DFT results

## SnGe (No. 194), (0001) slab, slab thickness 7.1 Å, H-passivated
TM results
calculated electronic band gap: 0.2 eV

## ScInSe<sub>2</sub> (No. 160), (11-20) slab, film 5.7 angstroms in thickness
hybrid DFT (HSE06) results
calculated electronic band gap: 1.6 eV

## SnInSbTe4 (R3m), sheet, 2 layers
mBEEF results
remark: doubtful: the gap is so narrow that the bands may be crossed or inverted
calculated electronic band gap: 0.1 eV

## Ni<sub>2</sub>AuInSb (No. 156)
hybrid DFT (HSE06) results
calculated electronic band gap: 0.0 eV

## Ca<sub>2</sub>Pb<sub>4</sub>Te<sub>2</sub>Se<sub>3</sub>S (No. 47)
hybrid DFT (HSE06) results
calculated electronic band gap: 1.4 eV

## In<sub>4</sub>NP<sub>3</sub>, film, in (11-20) orientation,, thickness ~10 Å, Sb replacing the outermost P atoms
hybrid DFT (HSE06) results
calculated electronic band gap: 1.2 eV

## RhNiCuZn (No. 216)
r2SCAN+rVV10 results
calculated electronic band gap: 0.0 eV

## La4In3 (R-3), (10-10) surface, 8.4 Å film
HSEsol results
calculated electronic band gap: 0.0 eV

## CaMgF<sub>4</sub>, film, in (001) orientation,, thickness t ≈ 8 Å (ordered-cell indices), Cl substitution at the outermost F sites
HSEsol results
calculated electronic band gap: 6.5 eV

## NbRuRhAl (No. 99), (110) slab, film 8.5 angstroms in thickness
DFT (r2SCAN) results
calculated electronic band gap: 0.0 eV

## BaPb3Ca4Te8 (I4/mmm)
hybrid DFT (HSE06) results
calculated electronic band gap: 1.7 eV

## YFe<sub>4</sub>Sn<sub>6</sub>, film, in (001) orientation,, thickness t ≈ 9 Å (ordered-cell indices), Pb substitution at the outermost Sn sites
hybrid DFT (HSE06) results
calculated electronic band gap: 0.0 eV